DFT results

DFT (r2SCAN) predicts that orthorhombic Ti<sub>3</sub>Nb<sub>2</sub>Al<sub>3</sub> (Immm, orthorhombic) has a resistivity times mean free path along worst axis of 24.6 ×10⁻¹⁶ Ω m².
hybrid DFT (HSE06) gives cubic Ba<sub>2</sub>ZnNpO<sub>6</sub> (Fm-3m, cubic) a theoretical least direct gap of 3.75 eV.